First-principles data

m-ZrO<sub>2</sub>, carbon incorporated on the oxygen sublattice neighboring an oxygen vacancy defect, charge 0, on the O site with 3 Zr at 2.05 to 2.16 Å and the O site with 4 Zr at 2.15 to 2.27 Å, atom: Zr with 5 O at 2.07 to 2.32 Å and 1 C at 2.09 Å, 2.1 Å from the defect / HSE06 ΔSCF on r²SCAN geometries (remark: such values missed their lab check, which had only other elements) / Zr 3d core-level binding energy shift from the defect-free crystal: -1.27 eV
HfZrO<sub>4</sub> (space group Pc), oxygen vacancy defect neighboring a hydrogen interstitial defect, polar orthorhombic phase, Hf and Zr in alternate (001) planes, charge -3, on the O site with 2 Zr at 2.04 to 2.16 Å and 1 Hf at 2.13 Å, atom: Zr with 1 H at 2.13 Å and 6 O at 2.14 to 2.85 Å, 2.0 Å from the defect / r²SCAN ΔSCF (remark: such values missed their lab check, which had only other elements; less sure, as charge may have moved towards the hole) / Zr 3d core-level binding energy shift from the defect-free crystal: -3.08 eV / screening contribution to the Zr 3d binding-energy shift with respect to the pristine crystal: -1.19 eV
ZrO<sub>2</sub>/SiO<sub>2</sub> gate stack on Si(001), Zr atom (bonded to 7 O at 2.03 to 2.42 Å; 5.1 Å into the amorphous ZrO2 from the SiO2/ZrO2 interface nearest the channel's lower face) in a stack / r²SCAN ΔSCF on HSE06 geometries (remark: atoms' shifts narrowly missed their lab check; one small model of the interface; a final state kept from drawing electrons into an empty level) / zirconium 3d binding energy minus its average over the interior of the amorphous ZrO<sub>2</sub> layer: 0.01 eV
orthorhombic Hf<sub>0.5</sub>Zr<sub>0.5</sub>O<sub>2</sub>(100) slab supported on non-crystalline SiO<sub>2</sub>, Zr atom (bonded to 6 O at 2.04 to 2.25 Å; 2.3 Å from the defect's centre; 1.0 Å into the orthorhombic Hf0.5Zr0.5O2 from the interface) at an O vacancy (charge -1; spin moment 1 μB; 0.3 Å into the orthorhombic Hf0.5Zr0.5O2 from the interface) in a stack / r²SCAN ΔSCF on HSE06 geometries (remark: atoms' shifts narrowly missed their lab check; one small model of the interface; the alloy is an ordered stand-in; the mean of any spin-split line; includes a move of the unpaired electrons, which photoemission may not show) / Zr 3d CLS vs. the same atom with the defect absent: -1.76 eV
Hf<sub>0.5</sub>Zr<sub>0.5</sub>O<sub>2</sub>/SiO<sub>2</sub> gate stack on Si(001), Zr atom (bonded to 7 O at 2.03 to 2.36 Å; 3.0 Å into the amorphous Hf0.5Zr0.5O2 from the SiO2/Hf0.5Zr0.5O2 interface nearest the channel's lower face) in a stack / PBEsol ΔSCF on HSE06 geometries (remark: atoms' shifts narrowly missed their lab check; one small model of the interface; a final state kept from drawing electrons into an empty level) / zirconium 3d binding energy minus its average over the interior of the amorphous Hf<sub>0.5</sub>Zr<sub>0.5</sub>O<sub>2</sub> layer: 0.25 eV / Zr 3d BE shift due to initial-state effects, relative to the average BE inside the a-Hf<sub>0.5</sub>Zr<sub>0.5</sub>O<sub>2</sub> layer: 0.32 eV / final-state (relaxation) component of the Zr 3d chemical shift referenced to the mean peak position inside the amorphous Hf<sub>0.5</sub>Zr<sub>0.5</sub>O<sub>2</sub>: -0.07 eV
a-ZrO<sub>2</sub> on a-Al<sub>2</sub>O<sub>3</sub>, Zr atom (bonded to 6 O at 1.98 to 2.23 Å; 2.8 Å from the defect's centre; 1.1 Å into the amorphous ZrO2 from the interface) at interstitial H (charge +1; at the interface) in a stack / r²SCAN ΔSCF on HSE06 geometries (remark: atoms' shifts narrowly missed their lab check; one small model of the interface) / Zr 3d CLS vs. the same atom with the defect absent: 0.46 eV
alpha-quartz SiO<sub>2</sub> (space group P3<sub>2</sub>21), fluorine incorporated on the oxygen sublattice neighboring zirconium incorporated on the silicon sublattice, charge +1, atom: Zr with 6 O at 1.90 to 2.83 Å, part of the defect / PBEsol ΔSCF on r²SCAN geometries (remark: such values missed their lab check, which had only other elements) / Zr 3d XPS chemical shift vs. Zr on the Si site (q = 0): 1.51 eV
zircon (ZrSiO<sub>4</sub>), oxygen–silicon divacancy, charge -2, atom: Zr with 7 O at 1.97 to 2.31 Å, 2.4 Å from the defect / r²SCAN ΔSCF (remark: such values missed their lab check, which had only other elements) / Zr 3d core-level binding energy shift from the defect-free crystal: -0.94 eV / Zr 3d BE shift due to initial-state effects, relative to the perfect lattice: -0.97 eV / screening contribution to the Zr 3d binding-energy shift with respect to the pristine crystal: 0.03 eV
m-ZrO<sub>2</sub>(010) with TiN(001) top and bottom electrodes and 5.5 additional O atoms per nm², Zr atom (bonded to 8 O at 2.08 to 2.51 Å; 2.1 Å from the defect's centre; 3.1 Å into the monoclinic ZrO2(010) from the electrode's outer plane) at an O vacancy (2.0 Å into the monoclinic ZrO2(010) from the electrode's outer plane) in a stack / r²SCAN ΔSCF (remark: atoms' shifts narrowly missed their lab check; one small model of the interface; includes a wider rearrangement of the stack; atoms move off their sites; the defect has rebonded away from its first site; without the defect, a final state screened by an electron from the metal, up to 1 eV under the poorly screened one; a final state screened by an electron from the metal, up to 1 eV under the poorly screened one) / Zr 3d CLS vs. the same atom with the defect absent: 0.11 eV
orthorhombic Hf0.5Zr0.5O2 between W(001) electrodes with 6.0 more O per nm², Zr atom (bonded to 7 O at 2.08 to 2.60 Å; 3.4 Å from the defect's centre; 2.9 Å into the orthorhombic Hf0.5Zr0.5O2 from the electrode's outer plane that the polarization points towards) at H on O's site (1.1 Å outside the electrode's outer plane that the polarization points towards) in a stack / LAK ΔSCF on r²SCAN geometries (remark: atoms' shifts narrowly missed their lab check; one small model of the interface; the stack has a lower, rebuilt form; includes a wider rearrangement of the stack; without the defect, a final state screened by an electron from the metal, up to 1 eV under the poorly screened one; a final state screened by an electron from the metal, up to 1 eV under the poorly screened one) / Zr 3d CLS vs. the same atom with the defect absent: 0.18 eV